Simulation summary

## the reaction CHC* + O* → C2* + OH* on Rh(100)
r²SCAN+rVV10//rev-vdW-DF2 results
remark: the same calculation in rev-vdW-DF2 missed its lab check
activation barrier from reactants adsorbed at infinite separation: 1.28 eV

## reaction IrCp(CO)2* + O* → Ir(CO)2* + cyclo[CH(O)CHCHCHCH]* on Ir(111) precovered with 7.4 O per nm², simulation cell of 1.61 nm² in the surface plane
r²SCAN+rVV10//rev-vdW-DF2 results
remark: the same calculation in rev-vdW-DF2 missed its lab check on clean surfaces' barriers; the barrier may be far too high, as the path may not begin at the reactant's lowest pose; the barrier may be too low, as DFT didn't follow the whole path; a lower path may have been missed; DFT didn't follow the whole path
activation barrier from reactants adsorbed at infinite separation: 2.79 eV